First-principles data

TaRhCoPt (space group Pmmm) (uniaxial strain ε = -1% along [001]) was studied in PBEsol+DMFT, where its largest lasting magnetic moment of any d shell in the paramagnetic regime equals 0.384 μ_B, its instantaneous d-shell moment (maximum over sites) equals 1.485 μ_B and its quasiparticle mass enhancement factor m*/mb equals 1.470.
TaMn₄PtC₂ (space group Immm) was studied in MACE-MPA-0 (machine-learned potential), where its compression modulus equals 198 GPa.
Ni₃Ag₂Al (space group C2/m) was studied in DFT-HSE06 (remark: doubtful: the k-mesh, or the interpolation on it, may be too coarse), where its DOS near EF (about ±0.2 eV) equals 0.310 states/eV per atom.
Within DFT-PBEsol, Mg₂Hg₂ZnSe₅ (space group Imm2) is found to have a calculated minimum direct energy gap of 0.572 eV.